DFT results

DD-PBE0 on HSE06 geometries gives the Al–H complex (Al_Mg–H_i) in MgO (space group Fm-3m, cubic) (charge +1, spin 1/2, about Cs symmetry, nucleus: O with 1 Al at 1.89 Å, 1 H at 1.98 Å and 5 Mg at 2.07 to 2.43 Å, 1.98 Å from the atom with the most spin) (remark: this charge is never the stable one) a Fermi contact hyperfine coupling a_iso of ¹⁷O of -89.5 MHz, an anisotropic part b of the ¹⁷O hyperfine interaction (A∥ = a_iso + 2b) of -16.8 MHz, a ¹⁷O NQCC of -1.50 MHz and a N↑ − N↓ in the atom's Voronoi cell of 0.097 electrons.
PBEsol on HSE06 geometries predicts that Cl on O's site next to Ta on Zr's site in monoclinic ZrO2 (space group P21/c) (charge +1, spin 1/2, on the O site with 3 Zr at a mean 2.09 Å, about C1 symmetry, nucleus: O with 1 Ta at 2.03 Å and 3 Zr at 2.17 to 2.30 Å, 2.03 Å from the atom with the most spin) has a Fermi contact hyperfine coupling a_iso of ¹⁷O of 0.84 MHz, an anisotropic part b of the ¹⁷O hyperfine interaction (A∥ = a_iso + 2b) of -8.12 MHz, a ¹⁷O NQCC of -0.97 MHz and a N↑ − N↓ in the atom's Voronoi cell of 0.069 electrons.
PBEsol on HSE06 geometries gives C on Al's site next to La on Al's site in α-Al2O3 (space group R-3c) (charge +2, spin 1/2, about C1 symmetry, nucleus: O with 4 Al at 1.85 to 1.98 Å, 4.83 Å from the atom with the most spin) a Fermi contact hyperfine coupling a_iso of ¹⁷O of -2.45 MHz, an anisotropic part b of the ¹⁷O hyperfine interaction (A∥ = a_iso + 2b) of -4.05 MHz, a ¹⁷O NQCC of 1.95 MHz and a N↑ − N↓ in the atom's Voronoi cell of 0.024 electrons.
r2SCAN on HSE06 geometries gives Ti on Hf's site next to Zr on Hf's site in HfO2 (space group Pca21) (charge +1, spin 1/2, about C1 symmetry, nucleus: O with 3 Hf at 2.05 to 2.15 Å, 2.71 Å from the atom with the most spin) (remark: a lower, rearranged state exists; the electron may be partly the host's own; in a test radical the isotropic part was over 25% off the all-electron value) a Fermi contact hyperfine coupling a_iso of ¹⁷O of -8.49 MHz and an anisotropic part b of the ¹⁷O hyperfine interaction (A∥ = a_iso + 2b) of -8.67 MHz.